{"formula": "NiMg", "sg": "Pm-3m, cubic", "xc": "WC", "density of states within about 0.4 eV of the Fermi energy [states/eV per atom]": 0.482}